PBEsol ΔSCF on r²SCAN+rVV10 geometries predicts that a C atom (in a molecule with no bond to the surface; bonded to 3 H and C; one of 2 alike) of intact adsorbed 3-hexyne on amorphous SiO2 with 4.1 OH per nm² (coverage 0.69 per nm²) (remark: not checked against measurements; one small patch, and a learned potential made the glass; the surface is metastable, as it has a lower form) has a core-level C 1s binding-energy shift (relative to C bonded to 3 H and C in gaseous hexyne) of -0.38 eV. ωB97M-V/C-PCM//B3LYP-D4 gives the aqueous cleavage of the Si-O bond of SiF3-OSiH3 (a cluster model of SiO2) by HF2⁻ (3 further explicit waters, etchant at 1 mol/L, associative path) (remark: this method missed its lab check) a G_rel of the reactant complex (RC) at 25 °C, with the infinitely separated reactants set to zero of 28.1 kJ/mol, a Gibbs energy change from the separated reactants to the first intermediate (adduct) at 25 °C of -19.8 kJ/mol, a ΔG(TS2) vs. separated reactants (Si–F formation, 2 H transfers, 25 °C) of 1.0 kJ/mol, a Gibbs free energy of the second intermediate (adduct) relative to the separated reactants at 25 °C of -21.9 kJ/mol, a Gibbs energy ΔG at 25 °C of the third intermediate (an adduct) referenced to infinitely separated reactants of -37.0 kJ/mol and a ΔG‡ of TS4 (Si–O bond scission) measured from the separated reactants at 25 °C of -12.0 kJ/mol. ωB97X-D3(BJ) predicts that gaseous Pd(PF3)3⁻ (doublet, anion of: tris(trifluorophosphine)palladium) has a q_Hirshfeld(Pd) of 0.17 e, a Hirshfeld charge on each trifluorophosphine ligand of -0.39 e, a Hirshfeld spin density on Pd of 0.18 and a Hirshfeld spin population on each trifluorophosphine ligand of 0.27. PBEsol ΔSCF on r²SCAN+rVV10 geometries predicts that an N atom (in C8H25MoN4; bonded to H, 2 C and Mo) of reacted Mo(NMe2)4 (turned into C8H25MoN4 (with H from the slab, on Ru)) on Ru(0001)-(1×1)-H with H in all fcc hollows (areal coverage of 0.99 per square nanometer) (remark: not checked against measurements; other products may be lower) has a core-level N 1s binding-energy shift (relative to N bonded to 2 C and Mo in gaseous Mo(NMe2)4, after adding the adsorbate-free surface's work function) of 1.40 eV. LAK on r²SCAN geometries predicts that an O atom (bonded to 2 In and 2 Zn; 3.95 Å from the defect) at an O vacancy (charge +2; the missing O was bonded to 1 In and 3 Zn; nearest metals Zn at 2.0 Å, Zn at 2.3 Å, In at 2.6 Å, Zn at 2.7 Å and Zn at 3.3 Å) in non-crystalline In-Zn oxide of metal composition In:Zn = 1:3 (remark: such values missed their lab check; a learned potential made the glass; the sign means little, as η is near 1) has a C_Q (e²qQ/h) of ¹⁷O of -2.22 MHz. RPBE molecular dynamics predicts that one impact of a neutral 15 eV He atom on pristine W(100) (incident along the normal, on a line that passes 1.45 Å from W at the top and 1.35 Å from W 1.5 Å below the top, slab at 0 K) (remark: not checked against measurements; the slab relaxed to another structure in this functional; one trajectory, not a mean) has a maximum depth d_max of He below the topmost host atom (negative above it) of 5.38 angstrom and a greatest recoil energy of any of the slab's atoms of 1.43 eV. rev-vdW-DF2 predicts that the band of the bend of NH bonded to three Al (the 2nd highest in wavenumber of 4 such; one mode per cell) at the reacting site after the step N-H* + SiMe3(NMe2) → N-SiMe3* + HNMe2 on NH₂/H-terminated AlN(10-10) (one NH₂ on each surface Al, one H on each surface N) (in-plane cell area of 0.9 nm²) (remark: not checked against measurements; the product may have lower forms) has an infrared band strength per cell for out-of-plane polarisation of 0.3 km/mol. r2SCAN gives an O atom (bonded to 2 Ga and 1 Zn; 2.54 Å from the defect) at interstitial H (charge -1; as H on metal; nearest metals In at 1.9 Å, Zn at 2.1 Å, Ga at 2.1 Å, Zn at 2.3 Å and In at 3.1 Å) in amorphous InGaZnO₄ (remark: not checked against measurements; a learned potential made the glass; usually not the lowest form at this charge; without the cell's charged background, about 0.2 eV higher per unit of positive charge; with the core hole its sign may differ) an initial-state ΔBE(O 1s) vs. the O mean in the defect-free film of -0.27 eV and an initial-state O 1s core-level binding energy shift relative to the same atom in the defect-free structure of -0.18 eV. LAK on r²SCAN geometries gives an O atom (bonded to 2 In and 1 Zn; to 3 In and 1 Zn without the defect; 2.54 Å from the defect) at an O vacancy holding one H (charge +1; as H on metal; the missing O was bonded to 1 In, 1 Ga and 2 Zn; nearest metals Ga at 1.7 Å, Zn at 2.1 Å, In at 2.5 Å, Zn at 2.8 Å and Zn at 3.5 Å) in amorphous In-Ga-Zn oxide (In:Ga:Zn = 4:2:3) (remark: such values missed their lab check; a learned potential made the glass) a C_Q (e²qQ/h) of ¹⁷O of 4.48 MHz. optB88-vdW//r²SCAN+rVV10 predicts that H2 adsorbed on amorphous Si3N4 with 4.3 NH2 and 4.3 NH per nm², carrying the product of N-H* + Ru(EtCp)2 → N-Ru(EtCp)* + EtCpH (1.16 nm² cell) (remark: not checked against measurements; one patch of a glass that a learned potential made; the precursor's own reaction is doubtful; the slab has a lower form) has an adsorption energy of the intact molecule, negative when bound of -0.12 eV. HSE06-D3(BJ)//r²SCAN+rVV10 gives the ligand transfer O* + NbF5 → O-NbF4* + F*, which hands F to a top Hf atom (originally bonded to 5 O) on bare amorphous HfO2 (1.19 nm² cell) (remark: not checked against measurements; one patch of a glass that a learned potential made) an energy of reaction, separated reactants to product of -3.43 eV. HSE06 predicts that a silicon interstitial in zinc-blende gallium(III) antimonide (remark: an unsure finite-size correction; a lower state may be missing; a charge may not be stable; this method missed its lab check on levels) has a PL band width W(300 K) for hole capture by the +1 state of 0.28 eV. r2SCAN gives a complex of a hydrogen interstitial and substitutional tin in c-elemental silicon (total magnetization (μB): 0 for q = +1, 1 for q = 0, metastable minimum for q = 0) (remark: one charge is never the lowest (negative U); such values missed their lab check) a PL band width W(0 K) for hole capture by the 0 state of 0.04 eV. TASK gives an O vacancy with 2 Al in place of Hf and Zr beside it near the interface of orthorhombic Hf0.5Zr0.5O2(100) on amorphous SiO2 (0.3 Å deep in the o-phase Hf₀.₅Zr₀.₅O₂, relative to interface 1) (remark: one site in one model; a metastable level in HSE06; the same calculation in HSE06 missed its lab check) a (+2/+1) charge transition level above the VBM of orthorhombic Hf₀.₅Zr₀.₅O₂ of 1.13 eV, a (+1/0) charge transition level above the VBM of orthorhombic Hf₀.₅Zr₀.₅O₂ of 0.17 eV and a (-1/-2) charge transition level above the VBM of orthorhombic Hf₀.₅Zr₀.₅O₂ of 2.74 eV. harmonic transition-state theory on RPBE//rev-vdW-DF2 gives cleavage of hydrogen from surface-bound CHCHNH₂, with CHCHNH and H both staying adsorbed, on NiSi₂(111) terminated by silicon a log10 of the forward rate coefficient in s⁻¹ at 200 °C of 3.5, a log10 of the forward rate coefficient in s⁻¹ at 300 °C of 4.9, a log10 of the forward rate coefficient in s⁻¹ at 400 °C of 5.9 and a log10 of the backward rate constant in site⁻¹ s⁻¹ at 300 °C and unit coverages of 2.3. HISS gives a stack of Al2O3 on As-terminated In0.5Ga0.5As(001) (interface 2, the lower As-terminated (001) face of In0.5Ga0.5As against Al2O3) (remark: one small model of the interface; the alloy is an ordered stand-in; the same calculation in HSE06 missed its lab check) a VBO (VBM of In₀.₅Ga₀.₅As minus VBM of amorphous Al₂O₃) of 4.18 eV and a conduction band edge offset between In₀.₅Ga₀.₅As and amorphous Al₂O₃ (positive when the In₀.₅Ga₀.₅As edge is lower) of 1.49 eV. HSE06 ΔSCF on r²SCAN geometries predicts that a hydroxyl's O at interstitial H (charge -1; with two electrons trapped on metals) in a-InGaZnO (In:Ga:Zn = 1:1:2) (remark: a learned potential made the glass; some sites may ionize in a larger cell; some sites aren't minima in HSE06; most sites include a lasting rearrangement of the glass; most sites are probably less stable than at charge +1) has a 1-sigma scatter of the oxygen 1s core-electron binding energy shift (ΔCEBE) across 21 sites of 0.44 eV. dielectric-dependent range-separated hybrid r²SCAN predicts that Ir-for-Mo substitution in a freestanding 2H-phase MoTe₂ monolayer (remark: a charge is only barely stable; such values missed their lab check) has a (+/2+) thermodynamic transition level above the valence band edge of 0.06 eV, a (+/2+) thermodynamic transition level below the conduction band edge of 1.85 eV and a charge-state transition energy E(+2/+1) on the absolute vacuum scale of -5.34 eV. r²SCAN+rVV10 predicts that one Pt atom on free-standing monolayer 1T-PtSe2 with one Pt vacancy (remark: this method missed its lab check; a much deeper state that heals the lattice may be missing; a lower state that displaces an atom of the sheet isn't counted) has a binding strength at the deepest site, measured from the isolated atom (positive if bound) of 5.85 eV, an energy at the most stable site relative to bulk Pt of 0.26 eV and an energy at the global minimum site vs. adatom on the pristine sheet of -2.31 eV. HSE06 gives substitutional iron in cubic diamond (carbon) (μ_tot(q = 0) = 0 μB, μ_tot(q = -1) = 1 μB) (remark: the carrier changes its orbital on the way; from an extrapolated curve; such barriers missed their lab check, and real ones can be far lower) a height of the crossing point above the initial-state minimum in the configuration coordinate diagram, electron capture at q = 0 of 1.16 eV. r²SCAN+rVV10 predicts that a surface Rh atom (bonded to 9 Rh, and to Nb of the adsorbate; 0.1 Å above the adsorbate-free surface's top heavy atom) beside reacted NbCl5 (split into Cl4Nb (on Rh) and Cl (on Rh)) on bare Rh(111) surface (areal coverage of 1.01 per square nanometer) (remark: other products may be lower) has a minimum Rh–Rh bond length of 2.66 angstrom, a longest Rh–Rh bond length of 2.76 angstrom and a surface–adsorbate Rh–Nb bond length of 2.30 angstrom. rev-vdW-DF2 gives the reaction Ni(tmeda)Cl2* → Ni(CH3N(CH3)CH2CHN(CH3)CH3)Cl2* + H* on Al/Ni-terminated NiAl(110) (tmeda: tetramethylethylenediamine) (remark: this method missed its lab check) an activation energy from the adsorbed reactant of 2.16 eV and an ETS relative to the gas-phase reactant of 0.55 eV. r2SCAN predicts that polar orthorhombic (Pca21) HfO2 with Nd on 6.25% of the cation sites and compensating vacancies on 1.56% of the O sites (stress-free, one quasi-random Hf30Nd2O63 cell) (remark: not checked against measurements) has a Hill bulk modulus, BH of 205 GPa and a shear modulus (Voigt–Reuss–Hill average) of 105 GPa. HSE06 (relaxed in HSE06) predicts that O interstitial in an amorphous In-Zn mixed oxide (In:Zn = 1:1 by moles of metal) (at a site where it rests at charge 0 as a peroxide ion, with O bonded to Zn at 2.01 Å, Zn at 2.09 Å, In at 2.22 Å, and O bonded to In at 2.15 Å, In at 2.46 Å) (remark: a learned potential made the glass; not checked against measurements, and a related check on crystals missed; one site in one model) has a defect correlation energy U_eff of -0.94 eV.